Computed values

Q: What does MS-PBEl give for Ge1 Si1 Ta1 (space group P3₁12) (-2.4% uniaxial strain along [0001])?
A: The density of states within about 0.2 eV of the Fermi energy is 0.328 states/eV per atom.

Q: What does GGA-PBEsol give for C2 Se1 Sn1 Zr4 (space group P6̄m2) (-2.25% biaxial strain in the (0001) plane, other dimensions held)?
A: The density of states within about 0.2 eV of the Fermi energy is 0.302 states/eV per atom, the strain energy is 18.82 meV/atom and the average of the two in-plane principal stresses (tension taken as positive) is -8.509 GPa.

Q: What does r2SCAN+D3(BJ) give for Cd1 Ga2 O6 Si1 (space group P6̄m2) (on the lattice of ZnGa2SiO6)?
A: The density of states within about 0.2 eV of the Fermi energy is 0.068 states/eV per atom.

Task: estimate the r²SCAN result for AgCu3Au3In (space group P-6m2) (at 6 GPa).
Answer: density of states within about 0.2 eV of the Fermi energy 0.212 states/eV per atom

Q: What does GAM give for Br2 Cl4 Cs1 Ir1 Rb1 (space group I4̄m2) (+3.6% biaxial strain in the (001) plane) (remark: doubtful: the average over energy may be far from the value at the Fermi level itself, and can even change the other way)?
A: The density of states within about 0.2 eV of the Fermi energy is 0.735 states/eV per atom.

Task: estimate the rev-vdW-DF2 result for BaTiP2 (space group R-3m) (on the lattice of BaHfP2).
Answer: density of states within about 0.2 eV of the Fermi energy 0.262 states/eV per atom and Fermi-surface average of vF 4.525 10⁵ m/s

Q: What does vdW-DF2 give for Pt2 Si2 Zn1 (space group C2/m)?
A: The density of states within about 0.2 eV of the Fermi energy is 0.350 states/eV per atom, the shear modulus (VRH average) is 39.86 GPa, the VRH Young's modulus is 105.6 GPa, the VRH Poisson's ratio is 0.324, the polycrystalline P-wave velocity is 4.030 km s⁻¹ and the transverse sound velocity vt of the polycrystalline aggregate is 2.055 km s⁻¹.

Q: What does r²SCAN give for Ga4SbBi3 (space group R3m)?
A: The density of states within about 0.2 eV of the Fermi energy is 0.046 states/eV per atom.

Q: What does MS-B86bl give for LaRuGa3 (space group I4mm)?
A: The density of states within about 0.2 eV of the Fermi energy is 0.587 states/eV per atom.

Task: estimate the r²SCAN result for AgPt7 (space group R-3m) (at 7.5 GPa).
Answer: density of states within about 0.2 eV of the Fermi energy 1.435 states/eV per atom

Task: estimate the LDA+SOC result for Re3Ir (space group Pm-3m) (+1% biaxial strain in the (001) plane).
Answer: density of states within about 0.2 eV of the Fermi energy 0.747 states/eV per atom and Fermi-surface average of vF 5.244 10⁵ m/s

Task: estimate the r²SCAN result for Ge1 Mg2 Ni4 Zr1 (space group P4/mmm) (on the lattice of Mg2ZrRh4Ge).
Answer: density of states within about 0.2 eV of the Fermi energy 0.658 states/eV per atom

Q: What does DFT-LDA give for O6 Pb2 Ru1 Ta1 (space group P4/mmm) (at 15 GPa) (remark: doubtful: the smearing may have much effect on the result)?
A: The density of states within about 0.2 eV of the Fermi energy is 0.432 states/eV per atom and the max. atomic spin moment ms is 0.000 Bohr magnetons.

Task: estimate the r²SCAN result for Al5 Ir4 Pt1 (space group P4/m).
Answer: density of states within about 0.2 eV of the Fermi energy 0.385 states/eV per atom

Q: What does rev-vdW-DF2 give for As4 Ca2 Ir3 (space group P4mm) (+0.75% uniaxial strain along [001]) (remark: doubtful)?
A: The density of states within about 0.2 eV of the Fermi energy is 0.405 states/eV per atom.

Q: What does SCAN+rVV10 give for S5 Te1 W2 Zr1 (space group P3m1)?
A: The density of states within about 0.2 eV of the Fermi energy is 0.217 states/eV per atom.

Q: What does r²SCAN give for Sc2NAs (space group R-3m)?
A: The density of states within about 0.2 eV of the Fermi energy is 0.218 states/eV per atom, the Fermi-surface average of vF is 5.717 10⁵ m/s, the shear modulus (VRH average) is 68.87 GPa, the VRH Young's modulus is 176.5 GPa, the elastic tensor component C11 is 192.8 GPa and the elastic tensor component C12 is 103.0 GPa.

Q: What does GGA-PBEsol give for V3Co2 (space group P4/mmm)?
A: The density of states within about 0.2 eV of the Fermi energy is 1.168 states/eV per atom, the spin polarisation in the vicinity of the Fermi level is 47.15 % and the max. atomic spin moment ms is 1.278 Bohr magnetons.

Q: What does optB88-vdW give for Co2 Ni1 Rh1 W2 (space group C2) (+1.6% biaxial strain in the (001) plane, other dimensions held)?
A: The density of states within about 0.2 eV of the Fermi energy is 1.058 states/eV per atom.

Task: estimate the GGA-PBEsol result for Au1 Ga2 Mn1 Rh2 Ti2 (space group P4̄m2) (on the lattice of Ti2MnRh2CuGa2).
Answer: density of states within about 0.2 eV of the Fermi energy 0.370 states/eV per atom, shear modulus (VRH average) 81.65 GPa, VRH Young's modulus 221.3 GPa, elastic tensor component C11 385.4 GPa, elastic tensor component C12 145.2 GPa and elastic tensor component C13 229.2 GPa

Q: What does TASK give for Cu2 Pd3 W1 (space group P4/mmm)?
A: The density of states within about 0.2 eV of the Fermi energy is 0.501 states/eV per atom.

Q: What does GGA-PBEsol give for Ag2 Co1 Cu1 Sn4 (space group P3m1)?
A: The density of states within about 0.2 eV of the Fermi energy is 0.421 states/eV per atom.

Task: estimate the PBEsol+SOC result for Fe1 Li2 Ni1 (space group P4mm).
Answer: density of states within about 0.2 eV of the Fermi energy 0.883 states/eV per atom, max. atomic spin moment ms 2.393 Bohr magnetons and highest atom-resolved orbital moment mL in absolute value 0.075 Bohr magnetons

Task: estimate the GGA-PBEsol result for Tl1 Y3 (space group Pm3̄m).
Answer: density of states within about 0.2 eV of the Fermi energy 1.419 states/eV per atom, Fermi-surface average of vF 2.423 10⁵ m/s, shear modulus (VRH average) 27.37 GPa, VRH Young's modulus 69.89 GPa, elastic tensor component C11 82.48 GPa and elastic tensor component C12 36.99 GPa

Q: What does DFT-LDA give for Pu1 Rh3 (space group Pm3̄m)?
A: The density of states within about 0.2 eV of the Fermi energy is 4.176 states/eV per atom and the Fermi-surface average of vF is 1.013 10⁵ m/s.

Task: estimate the HSE result for Pd1 Sc5 Zn4 (space group P4/mmm).
Answer: density of states within about 0.2 eV of the Fermi energy 0.558 states/eV per atom

Task: estimate the GGA-PBEsol result for Mo5Sn (space group Cmmm).
Answer: density of states within about 0.2 eV of the Fermi energy 0.912 states/eV per atom

Task: estimate the AM05 result for Al2 Cu1 Ni1 (space group Imm2) (+2% biaxial strain in the (001) plane).
Answer: density of states within about 0.2 eV of the Fermi energy 0.397 states/eV per atom and Fermi-surface average of vF 6.414 10⁵ m/s

Q: What does GGA-PBEsol give for Co1 Rh4 Zr5 (space group P4/mmm)?
A: The density of states within about 0.2 eV of the Fermi energy is 1.053 states/eV per atom.

Task: estimate the r²SCAN result for Nb1 Pd8 W1 (space group P4/m).
Answer: density of states within about 0.2 eV of the Fermi energy 0.650 states/eV per atom

Q: What does rev-vdW-DF2 give for 1T-niobium disulphide (space group P3̄m1) (+2% uniaxial strain along [11-20])?
A: The density of states within about 0.2 eV of the Fermi energy is 0.604 states/eV per atom, the Fermi-surface average of vF is 4.441 10⁵ m/s, the strain energy is 3.233 meV/atom and the uniaxial stress (+ tensile, − compressive) is 2.830 GPa.

Q: What does HSE give for Mo1 Pt2 (space group Immm) (at 8 GPa)?
A: The density of states within about 0.2 eV of the Fermi energy is 0.469 states/eV per atom and the Fermi-surface average of vF is 6.698 10⁵ m/s.